Simulation summary

With r²SCAN, we obtain for cobalt(III) sulfide (R-3, no. 148) a formation enthalpy of -0.46 eV/atom. As measured, Co2S3 (phase not stated) has a formation enthalpy of -213.5 kJ/mol (298 K).

With r2SCAN shifted to the HSE06 gap, we obtain for Ba4Sm2Cu2O9 (P-4n2) a long-wavelength refractive index of 2.04, an ε_∞ of 4.18, a refractive index at 589 nm of 2.12, a double refraction at long wavelengths of 0.246, a birefringence value (Δn) at λ = 589 nm of 0.358 and an Abbe value of 16.

With r²SCAN, we obtain for Ti2PtAu (P4/mmm) an interband contribution to ε_2 at 0.5 eV of 67, an interband contribution to ε_2 at 0.75 eV of 40, an interband contribution to ε_2 at 1 eV of 28, an interband contribution to ε_2 at 1.25 eV of 29, an interband contribution to ε_2 at 1.5 eV of 23 and an interband contribution to ε_2 at 2 eV of 17.

Calculations on Na₂AgNpS₄ (P2/m, no. 10) with r²SCAN yield a volume of 21.7 Å3/atom.

Calculations on NaBiMnSe₃ (P2₁/m, no. 11) with r2SCAN+rVV10 yield a NN Mn–Se separation of 2.51 angstrom, a NN Bi–Se separation of 2.76 angstrom and a NN Na–Se separation of 3.02 angstrom.

Calculations on Ba₂NiRhSn₄ (Amm2, no. 38) with r²SCAN yield an unscreened Drude plasma frequency ħω_p of 3.89 eV, a smallest eigenvalue of the unscreened plasma frequency tensor of 2.86 eV, a lowest-energy plasmon of 11.46 eV, a solar-weighted absorptance of an optically thick sample of 50 %, a daylight transmission at 10 nm thickness of 35 % and a spectral width of the indefinite-permittivity range of 0.00 eV.

Calculations on Cs2NpI2Br4 (I4/mmm) with r2SCAN+rVV10 shifted to the HSE06 gap yield a refractive index for 589 nm light polarised normal to the c axis of 1.93 and a refractive index n_c at 589 nm of 2.01.

Calculations on W₅RuIr₄ (P4/mmm, no. 123) with r²SCAN yield a DOS at E_F of 0.51 per eV per atom.

With r²SCAN, we obtain for MgZr₃ (P4/mmm, no. 123) (remark: metallic, and in good metals electrons carry most of the heat) a B/G of 2.03, a longitudinal sound velocity of 4.82 km/s, a shear wave velocity of 2.63 km/s, an average acoustic velocity of 2.93 km/s, a Debye characteristic temperature of 306 K and a glass limit of κ_lat of 0.69 W/(m K).

With r2SCAN+rVV10, we obtain for BiPSe₄ (C2/c, no. 15) an E_above_hull of 133 meV per atom, a cohesive energy of 2.94 eV/atom, a D_calc of 5.05 g/cm3 and a SOC-corrected formation energy of -0.084 eV/atom.

Calculations on Sc₅GeSe₅ (C2/m, no. 12) with r²SCAN (remark: metallic, and in good metals electrons carry most of the heat) yield an electronic thermal conductivity κ_e at room temperature estimated using the Wiedemann-Franz law of 26 W/(m K), a B/G of 1.45, a longitudinal sound velocity of 5.44 km/s, a shear wave velocity of 3.26 km/s, an average acoustic velocity of 3.60 km/s, a Debye characteristic temperature of 382 K and a glass limit of κ_lat of 0.84 W/(m K).

Calculations on LaRhPN (P4/nmm, no. 129) with r²SCAN (remark: metallic, and in good metals electrons carry most of the heat) yield a B/G of 1.95, a longitudinal sound velocity of 6.11 km/s, a shear wave velocity of 3.37 km/s, an average acoustic velocity of 3.76 km/s, a Debye characteristic temperature of 446 K and a glass limit of κ_lat of 1.1 W/(m K).

Calculations on Mg₂Rh₅SnSi₂ (P4/mbm, no. 127) with r²SCAN yield a main component V_zz of the EFG tensor at Mg of 0.83 ×10²¹ V/m², a Mg-site field-gradient asymmetry parameter of 0.63, an unsigned quadrupole coupling constant (QCC) of Mg of 4.00 MHz, a maximum magnesium nuclear quadrupole resonance (NQR) frequency of 1.12 MHz, a main component V_zz of the EFG tensor at Sn of 5.74 ×10²¹ V/m² and a Sn-site field-gradient asymmetry parameter of 0.00.

Calculations on Sr4PbSe5 (I4/m) with r2SCAN+rVV10 shifted to the HSE06 gap yield a long-wavelength refractive index of 2.46, an ε_∞ of 6.05, a refractive index at 589 nm of 2.71, a double refraction at long wavelengths of 0.160, a birefringence value (Δn) at λ = 589 nm of 0.406 and an Abbe value of 4.6.

With r²SCAN, we obtain for V₅Mo₂Rh (I4/mmm, no. 139) a formation enthalpy of -0.24 eV/atom.

Calculations on LaPtAl₄ (Cmcm, no. 63) with r²SCAN yield a 11 component of the elastic stiffness tensor in Voigt notation of 187 GPa, a 12 component of the elastic stiffness tensor in Voigt notation of 42.3 GPa, a 13 component of the elastic stiffness tensor in Voigt notation of 72.1 GPa, a 22 component of the elastic stiffness tensor in Voigt notation of 166 GPa, a 23 component of the elastic stiffness tensor in Voigt notation of 45.2 GPa and a 33 component of the elastic stiffness tensor in Voigt notation of 151 GPa.